Calculated properties

ordered Mg₁.₅Zn₀.₅YSi₂ (space group Fmmm)
functional: HSE12
remark: doubtful: the cell and its end members may not have kept one structure
ΔH_mix relative to Mg₂YSi₂ (P4/mmm) and Zn₂YSi₂ (P4/mmm): 1.965 meV/atom